Simulation summary

CCTBA adsorbate on a pristine titanium(0001) surface, non-dissociative adsorption, θ = 0.84 nm⁻²
functional: r²SCAN+rVV10
remark: partly dissociated, with a bond stretched by over 18%; may include a change of the slab's magnetic state; the slab's magnetism is unchecked; the slab's magnetism is probably much exaggerated; at best metastable, as a reacted form is lower in r2SCAN+rVV10
change in work function on adsorption (ΔΦ): 0.43 eV
absolute Hirshfeld spin moment of the adsorbate: 0.18 μB

TiI4 on Al-terminated Al3Ti(110) with a preadsorbed C2H5 density of 5.7 × 10¹⁴ cm⁻², surface cell area 1.4 nm²
functional: rev-vdW-DF2
ΔΦ_ads: 0.31 eV
highest adsorbate normal-mode frequency (harmonic approximation): 316 cm-1